DFT results

r2SCAN+rVV10 with HSE06 band edges run on 2H-WSe2 (P6_3/mmc, No. 194), Sc_W (remark: further charges may be stable) finished: transition level above valence band (0/-1) = 0.43 eV, transition level below conduction band (0/-1) = 1.07 eV, transition level above valence band (-1/-2) = 0.82 eV, transition level below conduction band (-1/-2) = 0.68 eV